Na2Al2STeSe2 (C2), on the lattice of Ag2Al2STeSe2; r2SCAN; mean distance to the closest neighbouring atom: 2.403 Å; average nearest-neighbor distance at the 4-coordinate Na site: 2.758 Å